Calculated properties

| crystal | symmetry | system | method | remark | result |
|---|---|---|---|---|---|
| MoP | P-6m2 | Ag on Mo's site, rich limits set by the pure elements or spontaneous vacancies, ignoring other compounds | PBEsol on r²SCAN geometries | not checked against measurements | Ag impurity formation energy in the Mo-rich limit, referenced to bulk Ag 3.31 eV; Ag impurity formation energy in the P-rich limit, referenced to bulk Ag 1.79 eV |
| beta-Ga2O3 | C2/m | N on O's site next to Sn on Ga's site, in its lowest form at each charge | r2SCAN | not checked against measurements | lowest eigenvalue of the elastic dipole tensor in charge state 0 (positive for lattice expansion) 9.1 eV; P2 (q = 0), elastic dipole tensor eigenvalue with P1 ≤ P2 ≤ P3 (positive for expansion) 10.3 eV; P1 in the 0 charge state (elastic dipole principal values ordered P1 ≥ P2 ≥ P3, positive for dilatation of the crystal) 11.4 eV |